DFT results

When O diffusion along the Σ9 (221)[1-10] symmetric tilt grain boundary in fcc Rh is calculated with RPBE (remark: the same calculation in r2SCAN missed its lab check), the segregation energy referenced to the solute's lowest-energy site in bulk Rh (negative values favor segregation) is -0.96 eV.